With r2SCAN+U, we obtain for Co₂Fe₆VO₈(PO₄)₃ (space group C2) a bulk modulus B of 145 GPa. With r2SCAN+rVV10, we obtain for PrZrCl₇ (space group P1̄) a V/N of 27.7 Å^3/atom. Calculations on BeAlAsTe (space group P3m1) with r2SCAN+rVV10 yield a shear modulus G of 42 GPa and a modulus of elasticity of 104 GPa. With r2SCAN+rVV10, we obtain for the (010) surface of (NO2)Cu2F5 (space group C2/c) a surface energy σ of 0.74 J/m2. With DFT (r2SCAN), we obtain for Co2GaGe (space group P-6m2) a shear modulus G of 88 GPa and a modulus of elasticity of 223 GPa. Calculations on the (001) Si₅C₂O₁₄ surface (space group P4̄n2) with DFT (r2SCAN) yield a surface energy σ of 0.96 J/m2. With DFT (r2SCAN), we obtain for Cr₂Si (space group Immm) an E_form of -0.10 eV atom⁻¹. Calculations on Sn₂O₄Se (space group P2/m) with r2SCAN+rVV10 yield a V/N of 14.3 Å^3/atom. Calculations on Ni₃InP₅ (space group Pmn2₁) with r2SCAN+rVV10 yield a ρ of 5.61 g cm⁻³, a ΔE vs. competing phases of 75 meV/atom, a cohesive energy of 4.28 eV atom⁻¹ and a total DOS at the Fermi energy of 0.24 per eV per atom. Calculations on HfTi₂CdC₂ (space group P6₃/mmc) with DFT (r2SCAN) yield a bulk modulus B of 143 GPa. With PBEsol+DMFT at 600 K, paramagnetic, we obtain for VCrGaN (space group P63mc) (double counting: following, bands: pbesol, kelvin: 600) a DMFT gap in the paramagnetic phase of 0.0 eV, a long-lived local magnetic moment (DMFT) of 1.96 μ_B and an instantaneous local moment from dynamical mean-field theory of 2.68 μ_B. With DFT (r2SCAN), we obtain for BaIn₂ (space group Imma) an E_form of -0.66 eV atom⁻¹.